* beta-silicon nitride, V_{Si} center, charge 0, spin 1, about Cs symmetry, nucleus: N with 3 Si at 1.74 Å, 2.79 Å from the atom with the most spin, mean of 2 alike: HSE ¹⁴N isotropic hyperfine coupling constant 2.12 MHz, dipolar hyperfine coupling T of ¹⁴N (A∥ = A_iso + 2T) 0.86 MHz, ¹⁴N quadrupole coupling constant e²qQ/h -2.28 MHz, ηQ 0.06, net unpaired spin inside the atomic Voronoi polyhedron 0.029 electrons, Ns↑ − Ns↓ in the atom's PAW sphere 0.002 electrons
* wurtzite gallium(III) nitride, V_{Ga}-V_{N} associate, charge +2, spin 1, about Cs symmetry, nucleus: N with 3 Ga at 1.87 to 1.89 Å, 3.39 Å from the atom with the most spin: DD-PBE0 on HSE06 geometries ¹⁴N isotropic hyperfine coupling constant 11.9 MHz, dipolar hyperfine coupling T of ¹⁴N (A∥ = A_iso + 2T) 4.34 MHz, ¹⁴N quadrupole coupling constant e²qQ/h -0.50 MHz, net unpaired spin inside the atomic Voronoi polyhedron 0.181 electrons
* wurtzite aluminum nitride, O_{N}-V_{Al} associate, charge +1, spin 3/2, about Cs symmetry, nucleus: N with 3 Al at 1.88 to 1.90 Å, with the most spin, mean of 3 alike: r2SCAN on HSE06 geometries (remark: a state with opposed spins is lower; the ground state is unsure; in a test radical the isotropic part was over 25% off the all-electron value) ¹⁴N isotropic hyperfine coupling constant 16.4 MHz, dipolar hyperfine coupling T of ¹⁴N (A∥ = A_iso + 2T) 12.5 MHz